Within HSE06 on r2SCAN geometries, an O atom (bonded to 1 In, 1 Ga and 2 Zn at 1.83 to 2.12 Å) in amorphous InGaZnO4 (cooled at 3 K/ps) (defect-free, quenched sample 1) (remark: such values missed their lab check; a learned potential made the glass) is found to have a ¹⁷O C_Q of -3.05 MHz.